[r2SCAN+rVV10] single Cr atom on freestanding monolayer h-BN with a divacancy (remark: not checked against measurements; leaving the opening costs more): barrier to pass through the sheet from where it lands = 0.17 eV
[transition-state theory on RPBE with PBEsol's prefactor] a single Rh adatom at an A step (with a square microfacet), with Ni in every second site of its edge, of Rh(111) (remark: the same calculation in r2SCAN+rVV10 missed its lab check on barriers; the slab's magnetism may be an artefact; the added element's arrangement is assumed; the prefactor is assumed, and may be tenfold off): rate per path of descending the step by exchange (25 °C) = 1e+08 s⁻¹, rate per path of descending the step by exchange (100 °C) = 7.7e+08 s⁻¹, rate per path of descending the step by exchange (250 °C) = 7.8e+09 s⁻¹, rate per path of descending the step by exchange (400 °C) = 2.8e+10 s⁻¹
[a collision-limit estimate on ωB97M-V//PBE0-D3(BJ)] the gas-phase reaction BiCl2(NHtBu) → BiCl2 + NHtBu (remark: not checked against measurements): log10 of an upper bound on the high-pressure rate constant in s⁻¹ (200 °C) = -3.9, log10 of an upper bound on the high-pressure rate constant in s⁻¹ (300 °C) = 0.3, log10 of an upper bound on the high-pressure rate constant in s⁻¹ (400 °C) = 3.2
[HSE06-D3//r2SCAN+rVV10] SiMe3(NHSiMe3) adsorbed on AlN(0001), with NH2 on three in four of the top Al atoms and NH3 on the rest, coverage 1.00 per nm², intact (remark: not checked against measurements; the slab has an unscreened polarization field): adsorption energy (negative if bound) = -0.70 eV
[r2SCAN-D4/SMD//B3LYP-D4] aqueous cleavage of the Si-O bond of SiF2-O in the ring SiF2O(SiH2O)4 (a cluster model of SiO2) by water, extra explicit H2O: 3, medium: pure water, mechanism: associative (remark: this method missed its lab check; the change with temperature is unreliable): log10 of the Eyring rate per bond in s⁻¹ (80 °C, in pure water) = 5.7, log10 of the Eyring rate per bond in s⁻¹ (160 °C, in pure water) = 5.4
[HSE06 on r2SCAN geometries] C (Fd-3m), cleavage on the (111) plane, cut between atomic planes 1.54 Å apart (remark: not checked against measurements; may be of another magnetic state): relaxed work of separation (both faces together, in the 1×1 cell) = 10.60 J/m²
[r²SCAN] melt-quenched amorphous InGaZnO4 (quench rate 3 K/ps), O atom (bonded to 1 In and 2 Ga; 3.52 Å from the defect) at an O vacancy holding one H (charge -1; as H on metal; the missing O was bonded to 2 In and 1 Zn; nearest metals Zn at 1.4 Å, Ga at 1.5 Å, In at 2.4 Å, Zn at 2.9 Å and Zn at 3.5 Å) (remark: not checked against measurements; a learned potential made the glass; metals trap two of the electrons, and in HSE06 such forms are almost never as stable as charge +1; without the cell's charged background, about 0.2 eV higher per unit of positive charge; with the core hole its sign may differ): initial-state O 1s binding-energy shift (relative to its element's mean in the defect-free film) = -0.21 eV, initial-state O 1s binding-energy shift (relative to the same atom without the defect) = 0.02 eV
[PBE0-D3(BJ)] gas-phase reaction SbH3 + HF → SbH2F + H2 (remark: not checked against measurements): reaction enthalpy at 298 K = -7.8 kJ/mol, reaction entropy at 298 K and 1 bar = -9 J/(mol K)
[r2SCAN+rVV10] hexagonal boron nitride, substitutional magnesium impurity at the boron site (remark: the spin is unsure): unpaired electrons (charge +1) = 2, unpaired electrons (charge 0) = 1, unpaired electrons (charge -1) = 0.0, local moment on the Mg atom (charge +1, in its PAW sphere) = 0.00 μB, local moment on the Mg atom (charge 0, in its PAW sphere) = 0.00 μB
[HSE06] interstitial H defect in the near-interface region of a HfO2/SiO2/Si0.75Ge0.25(001) stack with the Si0.75Ge0.25 strained to match Si, 1.6 Å into the amorphous SiO2 from interface 1, the upper (001) face of Si0.75Ge0.25 against SiO2, bonded to 1 O at charge +1, bonded to 1 Si at charge -1, Fermi level at the VBM of Si0.75Ge0.25, against H2 molecules (remark: one site in one model; a lower state of another sort isn't counted; not checked against measurements): formation energy (charge 0) = 2.42 eV
[RPA@PBEsol//r2SCAN+rVV10] pyridine adsorbed on α-cristobalite SiO2(101) with 4.9 single silanols per nm², coverage 0.61 × 10¹⁴ cm⁻², molecular state (remark: the same calculation in CCSD(T)-corrected RPA+rSE missed its lab check): adsorption energy (negative if bound) = -0.72 eV
[optB88-vdW//rev-vdW-DF2] reaction of adsorbed Mo(NH2)Cl4 with adsorbed H to produce adsorbed Mo(NH2)Cl3 and HCl on the Mo/N-terminated (001) surface of β-Mo2N (remark: the same calculation in rev-vdW-DF2 missed its lab check; only an estimate, as no saddle converged): activation barrier from the separately adsorbed reactants = 1.69 eV
[rev-vdW-DF2] an adlayer of atomic N on Si-terminated C49-TiSi2(021) (axes a < c < b), 1.36 nm² cell (remark: not checked against measurements; the surface itself rearranges): mean formation energy per adsorbate (9.6 per nm², against N2(g)) = -1.01 eV
[RPBE//r2SCAN+rVV10] otherwise clean Si(001)-2×1, reaction PH* → P* + H* (decomposition of an adsorbed fragment; the group's H moves to a surface Si atom that is bonded to its site) bridging neighbouring atoms of two dimers in one row (Si and Si), 2.36 nm² cell (remark: r2SCAN+rVV10 missed its lab check on barriers; a state with two lone dangling bonds may have a lower, spin-polarized form; other bonds change too; the path was followed in a higher electronic state; the surface rearranged as it relaxed): activation barrier (from the start of the path) = 0.90 eV, reverse barrier = 0.89 eV
[r2SCAN on r2SCAN+rVV10 geometries] Ir(111) (clean surface), O atom (in O3Ru; bonded to Ru) of reacted RuO4 (split into O3Ru (on Ir) and O (on Ir)), adsorption density 0.98 nm⁻² (remark: other products may be lower): Bader charge of O (ground state) = -0.59 e, Bader charge of O (with the core hole, counting its charge) = -0.49 e, adsorbate's gain of Bader electrons with the core hole (which overstates the charge transfer) = 0.95
[r2SCAN-D4/SMD//B3LYP-D4] aqueous OH⁻ etch step on SiN_x (cage cluster Si4(NH)6, Si-N bond broken at corner SiH-NH, other corners H-passivated), plus 3 explicit H2O, etchant conc. 1 M, proceeding associatively (remark: this method missed its lab check; the change with temperature is unreliable; ωB97M-V's Si-N barriers are far below those from measured etch rates): log10 of the Eyring rate per bond in s⁻¹ (80 °C, 1 mol/L of etchant) = 4.9
[r2SCAN+rVV10] bare W(110) slab, reaction Hf(NMe2)4 → Hf(NMe2)3* + NMe2* (Hf(NMe2)4 = tetrakis(dimethylamido)hafnium) at a full inhibitor layer of bis(dimethylamino)dimethylsilane (bound by SiMe2(NMe2)2 → SiC4H12N* + C2H6N*; 1.3 per nm²), surface cell area 1.48 nm² (remark: an unconfirmed saddle; the inhibitors move aside, over an unknown barrier): Bader charge of the reacting W atom at the transition state = 0.17 e, Bader charge of the reacting Hf atom at the transition state = 2.37 e, Bader charge of the reacting N atom at the transition state = -1.20 e
[vdW-DF2] thiophene adsorbed on bare NiAl(110), coverage 1.08 × 10¹⁴ cm⁻², molecular state: shortest bond from adsorbate S to surface Ni = 2.30 Å
[scalar-relativistic r2SCAN] Sc–Cu pair (neutral atoms, isolated), lowest electronic state obtained, classical binary collision, repulsive part of the potential only, scandium on copper at rest, incident energy in the lab frame (remark: not checked against measurements): nuclear stopping cross section (at 171 eV) = 263 eV Å², nuclear stopping cross section (at 512 eV) = 475 eV Å², nuclear stopping cross section (at 1707 eV) = 844 eV Å², nuclear stopping cross section (at 5122 eV) = 1290 eV Å²
[r2SCAN+rVV10] antipolar orthorhombic (Pbca) ZrO2 with Ba on 3.12% of the cation sites and compensating vacancies on 1.56% of the O sites, clamped to the polar phase's (001) plane at -2% biaxial strain, in its own lowest orientation, one quasi-random Zr31BaO63 cell: effective coordination number of Ba = 7.1, mean bond length of Ba = 2.621 Å, effective coordination number of Zr = 6.7, mean bond length of Zr = 2.145 Å, effective coordination number of O = 3.3, mean bond length of O = 2.144 Å
[ωB97M-V/SMD//B3LYP-D4] intermediate in the aqueous cleavage of the Si-O bond of Si(OH)2-O in the ring Si(OH)2O(SiH2O)2 (a cluster model of strained SiO2) by F⁻, 3 further explicit waters, etchant at 1 mol/L, associative path; at this point: adduct: Si-O Wiberg bond order (bond to the leaving group) = 0.65, intrinsic atomic orbital charge on the central Si = 1.89 e, intrinsic atomic orbital charge on the leaving O = -1.02 e, Si-F Wiberg bond order (new bond) = 0.44
[PBEsol] Ni_6/TiN(111)-Ti (clean surface, Ti-terminated), lowest total energy among the structures sampled, no cluster-surface reaction (remark: the same calculation in r2SCAN+rVV10 missed its lab check; the program warned about an electronic state; the slab's magnetism may be an artefact): binding energy per atom against isolated adatoms (positive if bound) = 0.38 eV
[RPBE//rev-vdW-DF2] splitting of chemisorbed SiBrCl2 into adsorbed SiCl2 and a bromine adatom on Si-terminated NbSi2(10-12) (remark: not checked against measurements): reaction energy (each species adsorbed separately) = -0.46 eV
[B2GP-PLYP-D3(BJ)//ωB97X-D3(BJ)] gas-phase dissociation PMe2(OSiMe3) → PMe2 + OSiMe3 (remark: not checked against measurements): bond dissociation energy at 0 K = 4.32 eV